Simulation summary

Within hybrid DFT (HSE06), MnFe$_2$Co$_4$Pt$_2$ in P3m1, trigonal (+2% biaxial strain in the (0001) plane) (remark: doubtful: the cells may be in different spin or electronic states, so their differences needn't come from the stated change) is found to have a density of states N(E) averaged over approximately E$_F$ ± 0.2 eV of 0.294 states/eV per atom, a spin polarization P close to the Fermi level of -20.23 % and a maximum site-projected spin moment of 3.752 μB.
Within rVV10, C$_{10}$H$_{10}$Br$_2$N$_2$ in P$\bar{1}$, triclinic (at 3 GPa) (remark: without LO-TO splitting) is found to have a highest Γ-point phonon frequency of 3177 cm-1.
Within MACE-MPA-0 (machine-learned potential), Mo$_4$VCo$_5$ in P4/mmm, tetragonal (remark: without LO-TO splitting) is found to have a highest Γ-point phonon frequency of 254 cm-1.
Within rev-vdW-DF2, PbBi2Te2Se2 in P2/m (+3% uniaxial strain along [100], other dimensions held) is found to have a strain energy E$_s$ of 5.865 meV atom⁻¹ and a uniaxial normal stress (compression negative) of 1.927 GPa.
Within HISS, MgRh$_4$CoGa$_2$ in P4/mmm, tetragonal (+2.4% shear strain between [001] and [110]) is found to have a magnetic moment of 0.40 μB per atom.
Within DFT (r2SCAN), Au5Cu in P-62m is found to have a density of states N(E) averaged over approximately E$_F$ ± 0.2 eV of 0.290 states/eV per atom.
Within DFT-PBEsol, Ir$_5$CoAl$_4$ in P4/mmm, tetragonal (+1% biaxial strain in the (001) plane) is found to have a density of states N(E) averaged over approximately E$_F$ ± 0.2 eV of 0.548 states/eV per atom, a spin polarization P close to the Fermi level of -57.50 %, a maximum site-projected spin moment of 1.946 μB, a magnetocrystalline anisotropy energy (positive for an easy axis) of 0.331 meV atom⁻¹, a magnetocrystalline anisotropy energy density (positive for an easy axis) of 3.973 MJ/m³ and an orbital magnetic moment μ$_L$ of the most magnetic species of 0.024 μB.
Within rVV10, HfReS$_2$Se$_2$ in P$\bar{3}$m1, trigonal is found to have a ΔE$_f$ of -0.80 eV/atom.
Sn$_4$SO$_7$ in R3, rhombohedral was studied in hybrid DFT (HSE06), where its strong optical absorption onset E$_{onset}$ at 10 μm⁻¹ equals 3.750 eV, its reflectance at 589 nm equals 16.90 %, its refractive index at 589 nm equals 2.380, its k (589 nm) equals 0.179, its refractive index at 193 nm equals 2.269 and its k (193 nm) equals 0.979.
Within rVV10, AtBr$_2$F in Cmc2$_1$, orthorhombic is found to have a B$_0$ of 18 GPa.
FeC4N6 in P42/mnm was studied in DFT-PBEsol, where its elastic constant C$_{13}$ equals 102.1 GPa, its elastic constant C$_{33}$ equals 289.5 GPa, its elastic constant C$_{44}$ equals 22.97 GPa and its ν$_H$ equals 0.372.
Within MACE-MPA-0+D3(BJ) (machine-learned potential), SrAl2SnO6 in P-3m1 is found to have a volume of 12.1 Å³ per atom.
monoclinic Rb4ZnCdSiSn in Cm, No. 8 was studied in AM05 (remark: doubtful: it includes the strain energy of another functional's geometry), where its ΔE$_f$ equals -0.09 eV/atom.
Within hybrid DFT (HSE06), NaNCO in R3m is found to have a conduction-band effective mass of 0.65 m_0.
Within hybrid DFT (HSE06), MnFe$_2$Al$_3$ in P4/mmm, tetragonal (remark: doubtful: it relaxed to a cell whose proportions differ from the given one's by over 8%) is found to have a volume of 13.9 Å³ per atom.
Within AM05, Ta$_2$CrZn in P4/mmm, tetragonal is found to have a density of states N(E) averaged over approximately E$_F$ ± 0.2 eV of 0.447 states/eV per atom and an average v$_F$ of 2.824 10⁵ m/s.